Simulation summary

| formula | space group | system | functional | volume [Å³ per atom] |
|---|---|---|---|---|
| PdAuAgIn | F-43m, no. 216 | +0.75% isotropic strain within the (111) plane | DFT-LDA | 17 |
| WMoO6 | Cmcm, no. 63 | -4.5% isotropic strain within the (001) plane | SevenNet-l3i5 (machine-learned potential) | 13 |